Within PBE0, Al4Ga4P7As in #156 is found to have a calculated maximum bandgap in the neighbourhood of the Fermi energy of 2.578 eV and a calculated energy gap between occupied and unoccupied states of 2.578 eV.
A neutral sulfur-on-selenium antisite in a sheet of WSSe (36-atom supercell, referenced to the pure elements) was studied in rSCAN (remark: doubtful: it includes the strain energy of another functional's geometry), where its defect formation energy equals -0.57 eV.